Simulation summary

crystal	symmetry	case	theory	remark	result
polar orthorhombic (Pca21) Hf0.5Zr0.5O2 with Al on 6.25% of the cation sites, Ce on 3.12% of the cation sites and compensating vacancies on 1.56% of the O sites	-	stress-free, one quasi-random Zr15Hf14Al2CeO63 cell, single domain, axis 1 the long one and 3 along the polarization as counted from fluorite	r2SCAN	not checked against measurements	piezo coefficient d33 -2.5 pm/V; piezo coefficient d31 -3.7 pm/V; piezo coefficient d32 -2.1 pm/V; piezo coefficient d15 -3.9 pm/V; piezo coefficient d24 8.9 pm/V; substrate-clamped piezoelectric response d33,f along c -4.14 pm/V
amorphous Al2O3 surface bearing 7.2 OH groups per nm²	-	reaction [C2H3O2]* + HfCl4 → Cl* + [C2H3O2]HfCl3* at a full inhibitor layer of acetic acid (bound by AcOH + OH* → C2H3O2* + H2O; 5.4 per nm²), 1.11 nm² cell	rev-vdW-DF2//r²SCAN+rVV10	not checked against measurements; one patch of a glass that a learned potential made; the reference layer relaxed to a lower form; the slab has a lower form	apparent activation energy relative to the separated reactants 0.56 eV; ΔE‡ (from the adsorbed state) 2.06 eV; reaction energy from the separated reactants to the adsorbed products 0.55 eV
rutile-type TiO2 with 1 Be on the Ti sublattice and 2 F on the O sublattice per 16-formula-unit cell	-	lowest arrangement found, stress-free, space group P1, the ideal rutile cell's axes a ≤ b	LDA	not checked against measurements; the rutile cell is partly reconstructed; the rutile cell can't hold a distortion that may lower it; undoped rutile TiO2 comes out much too soft; includes local shifts around the defects	polar displacement parallel to a averaged over titanium sites 0.033 Å; mean Ti polar displacement ⟨u_b⟩ 0.004 Å; average polar displacement of Ti along c 0.010 Å; formal-charge ionic polarization 12.3 μC/cm²
polar orthorhombic (Pca21) ZrO2 with Al on 12.5% of the cation sites and F on 6.25% of the anion sites	-	stress-free, one quasi-random Zr28Al4O60F4 cell, single domain, axis 1 the long one and 3 along the polarization as counted from fluorite	LDA	not checked against measurements; the polar phase is strongly distorted; a more distorted form of the stress-free polar phase is lower; uncertain, as one strain is very soft	piezo coefficient d33 -3.8 pm/V; piezo coefficient d31 -11.6 pm/V; piezo coefficient d32 -4.5 pm/V; piezo coefficient d15 -7.7 pm/V; piezo coefficient d24 10.6 pm/V
adsorbed BHF on Pt(111)	-	-	rev-vdW-DF2	this method missed its lab check	formation energy referenced to gas-phase BH3, HF and H2 -2.58 eV
amorphous oxide of In and Ga in the atomic ratio 1:1	-	O atom (bonded to 2 In and 2 Ga; 3.82 Å from the defect) at an O vacancy (charge +2; the missing O was bonded to 3 In and 1 Ga; nearest metals Ga at 2.0 Å, In at 2.3 Å, In at 2.5 Å, In at 2.7 Å and In at 3.3 Å)	LAK on r²SCAN geometries	such values missed their lab check; a learned potential made the glass	electric quadrupole coupling constant C_Q of the O-17 nucleus 1.49 MHz
oxidation of the Ge–Ge bond in the Ge model cluster Ge(GeH3)3-GeH3 by aqueous H2O2	-	3 further explicit waters, etchant at 1 mol/L, one-step oxidation	PBE0-D3(BJ)/SMD//B3LYP-D4	this method missed its lab check; B3LYP-D4 and ωB97M-V disagree, so the saddle may be misplaced; ωB97M-V's barriers for Ge and SiGe are far above those from measured etch rates	activation free energy at 25 °C (largest rise from the reactants or any earlier minimum) 154.1 kJ mol⁻¹; log10 of the reaction rate per bond in 1/s from the Eyring equation at 25 °C with 1 M etchant -14.2
amorphous-phase InGaZnO4	-	Ga atom (neighbours O at 1.82, 1.84, 1.85 and 1.92 Å; nearest metal In at 3.03 Å; 2.58 Å from the defect) at interstitial H (charge 0; as H on metal; nearest metals Zn at 1.8 Å, Ga at 2.5 Å, Ga at 2.6 Å, Ga at 2.8 Å and Zn at 2.9 Å)	LAK on r²SCAN geometries	a learned potential made the glass; the structure isn't a minimum in HSE06; the isotropic part lacks core polarization; this form is never the stable one in HSE06	⁶⁹Ga isotropic hyperfine coupling constant -39.3 MHz; ⁶⁹Ga principal hyperfine coupling (smallest in magnitude) -38.0 MHz; intermediate-magnitude principal component of the gallium-69 hyperfine interaction -38.6 MHz; largest-magnitude ⁶⁹Ga A-tensor principal component -41.3 MHz
Na adatom on a free-standing 1H-WSe2 monolayer with two neighbouring V_Se2 column vacancies, top and bottom Se missing in each	-	where it lands	r²SCAN+rVV10	this method missed its lab check	perpendicular distance from the mid-plane of the sheet 2.83 Å
CH3OH adspecies on the Al termination of Al3Ta(110)	-	-	detailed balance with unit sticking on optB88-vdW//rev-vdW-DF2	the same calculation in rev-vdW-DF2 missed its lab check on binding energies	log10 of the rate constant for desorption in s⁻¹ at 200 °C 8.7; log10 of the rate constant for desorption in s⁻¹ at 300 °C 9.9; log10 of the rate constant for desorption in s⁻¹ at 400 °C 10.7
amorphous In-Ga-Zn oxide (In:Ga:Zn = 1:3:6)	-	Zn atom (bonded to 4 O; 3.69 Å from the defect) at an O vacancy (charge 0; the missing O was bonded to 1 Ga and 2 Zn; nearest metals Ga at 1.5 Å, Zn at 1.6 Å, Zn at 2.6 Å, Ga at 2.9 Å and Zn at 3.7 Å)	r2SCAN	not checked against measurements; a learned potential made the glass; includes a lasting rearrangement of the glass; with the core hole its sign may differ	initial-state contribution to the Zn 1s binding energy shift from the average over Zn atoms in the defect-free film 0.10 eV; initial-state Zn 1s core-level binding energy shift relative to the same atom in the defect-free structure -0.40 eV
the reaction SiCl3OCH(CH3)2* → CH3CH(CH3)O* + SiCl3* on Si-terminated C49-TiSi2(021) (axes a < c < b)	-	-	rev-vdW-DF2	this method missed its lab check; a lower path, on which other bonds change too, may exist	forward barrier E_a,fwd, referenced to the adsorbed reactant 1.35 eV; apparent activation barrier, referenced to the gas-phase reactant 0.80 eV
an isolated pair of neutral B and Hf atoms	-	lowest electronic state found, positive if the Hf end is positive	scalar-relativistic r²SCAN	-	dipole moment with the atoms 0.45 Å apart 0.85 D; dipole moment with the atoms 0.5 Å apart 0.98 D; dipole moment with the atoms 0.6 Å apart 1.56 D; dipole moment with the atoms 0.7 Å apart 2.31 D; dipole moment with the atoms 0.8 Å apart 3.01 D; dipole moment with the atoms 0.9 Å apart -0.15 D
BP	F-43m, No. 216	S substituting for P at the (111) coherent twin boundary, a rotation twin, charge +1	PBEsol on rescaled r²SCAN geometries (VASP)	not checked against measurements; uncertain by about 0.005 eV from the potential step across the fault	dopant segregation energy at the site closest to the fault plane, taken from the side of the polar fault with the lower dopant energy, negative values meaning segregation is favored 0.060 eV; minimum segregation energy over sites near the planar fault, for the side of the polar fault on which the defect has the lower energy, negative if bound to the fault -0.003 eV
OH/H-terminated Si(100)-(2×1) (one of each per dimer, all OH on the same side of the dimer row)	-	aniline adsorbed, 1.18 nm² cell	r²SCAN+rVV10	-	adsorption-induced dipole moment per cell, positive if its positive end points away from the surface 0.16 e Å; ZPE correction to E_ads 0.07 eV; harmonic adsorption entropy at 250 °C and 1 bar -185 J/(mol K)
methylated amorphous SiO2 as a model for SiOCH, with 2.8 Si–CH3 nm⁻² and 1.4 OH nm⁻²	-	reaction [C5H9O2]* + Ru(EtCp)2 → EtCp* + [C5H9O2]Ru(EtCp) (Ru(EtCp)2 = bis(ethylcyclopentadienyl)ruthenium) at a full inhibitor layer of pivalic acid (bound by tBuCOOH + OH* → C5H9O2* + H2O; 0.7 per nm²), 1.45 nm² cell, gas at 10 Pa	transition-state theory on optB88-vdW//r²SCAN+rVV10	not checked against measurements; a higher saddle may lie on the way; from a constrained structure, not a true saddle; one patch of a glass that a learned potential made; the slab may have a lower form; with estimated vibrations	log10 of the first-order rate constant for reaction of the adsorbed species, in s⁻¹, at 250 °C -26.3